| formula | space group | method | result |
|---|---|---|---|
| tetragonal SrLa8Co4 | I4/m | r2SCAN | bulk resistivity times mean free path along the axis where the product is largest 38.5 ×10⁻¹⁶ Ω m² |
| orthorhombic Sc3Cu3Zn8 | Immm | r2SCAN | width of the energy range where the principal components of Re ε differ in sign 0.00 eV; average imaginary part of the interband relative permittivity (800–2500 nm) 48 |
| YWN3 | P21/m | GW (G0W0 from r²SCAN) | theoretical lowest direct bandgap 2.51 eV; Z factor at the valence band edge 0.75; Z factor at the conduction band edge 0.78; theoretical Eg^SOC 2.51 eV; theoretical minimum vertical band gap in the presence of SOC 2.51 eV |
| tetragonal TiOF | P4_12_12 | r²SCAN+U | NV (300 K) 2.9e+21 per cm³; energy separation to the next valence band of the same spin 0.00 eV; absolute energy difference between the majority- and minority-spin VBMs 2.57 eV |
| rhombohedral Mn2Te2Se | R-3m | r²SCAN+rVV10 | CIELAB lightness L* 68; CIELAB red-green coordinate a* 3; b* 9; CIE 1976 a,b chroma 9 |
| tetragonal NiAlON | P4/nmm | r2SCAN | interband ε2 at 0.5 eV 23; interband ε2 at 0.75 eV 10; interband ε2 at 1 eV 5.5; interband ε2 at 1.25 eV 3.5; interband ε2 at 1.5 eV 3.4; interband ε2 at 2 eV 8.5 |
| tetragonal CaY3Pd12 | P4/mmm | r2SCAN | 3d-projected local density of states at the Fermi level per eV per calcium atom 0.27; 4d-projected local density of states at the Fermi level per eV per yttrium atom 0.37; 4d-projected local density of states at the Fermi level per eV per palladium atom 0.36 |
| tetragonal Ni5Ga2Sb | I4/mmm | r2SCAN | 3d-projected local density of states at the Fermi level per eV per nickel atom 0.53; 4s-projected local density of states at the Fermi level per eV per gallium atom 0.028; 4p-projected local density of states at the Fermi level per eV per gallium atom 0.21; 5s-projected local density of states at the Fermi level per eV per antimony atom 0.038; 5p-projected local density of states at the Fermi level per eV per antimony atom 0.35 |
| tetragonal La2NiIn10 | I4/mmm | r2SCAN | average QTAIM charge of La 1.44 e; average QTAIM charge of Ni -0.51 e; average QTAIM charge of In -0.24 e |
| tetragonal BaLa2In3 | P4/mmm | r2SCAN | unscreened Drude plasma energy 3.37 eV; unscreened plasma energy (minimum over polarisation directions) 2.73 eV; lowest bulk plasmon energy 9.76 eV; −ε′/ε″ (633 nm) 0.23; opaque-surface solar absorptance α_sol 40 %; visible light transmittance of a 10 nm film 25 % |
| orthorhombic InGa2Sn | Pmmn | r2SCAN | width of the energy range where the principal components of Re ε differ in sign 0.00 eV; average imaginary part of the interband relative permittivity (800–2500 nm) 70 |
| rhombohedral Ti2Ir3Al2 | R-3m | r2SCAN | Ti–Ir nearest-neighbor distance 2.56 Å; Ir–Al nearest-neighbor distance 2.58 Å |